First-principles data

We ran rev-vdW-DF2 on the (0001) facet of Bi2SbTe3 (#164) and found that its workfunction is 4.80 eV.

When Cu4HfTe4 (#215) is calculated with the study of doping limits (r²SCAN, against HSE06's band edges), the p-type doping limit above the VBM is 0.11 eV and the n-type Fermi-level limit below EC is 1.72 eV.

When ThNi (#62) is calculated with r2SCAN meta-GGA, the elongation of the equilibrium crystal habit is 1.09, the equilibrium crystal shape (ECS) flatness is 1.021, the fractional area of the dominant set of symmetry-equivalent faces on the Wulff polyhedron is 39 %, the ⟨γ⟩_Wulff is 1.22 J m⁻², the formation energy of a 5 nm nanoparticle is -0.174 eV/atom and the Wadell sphericity of the Wulff polyhedron is 0.92.

When the (112) surface of D022 TaAl3 (I4/mmm) is calculated with r2SCAN meta-GGA, the r²SCAN ΔE_ads(H) is -0.67 eV, the r²SCAN adsorption energy of OH is -1.34 eV and the atomic hydrogen adsorption energy minus OH adsorption energy from the r²SCAN meta-GGA is 0.67 eV.